Ta6Te3S [Amm2], at 6 GPa | rev-vdW-DF2 | electronic density of states near the Fermi level (within about 0.2 eV) 0.618 states/eV per atom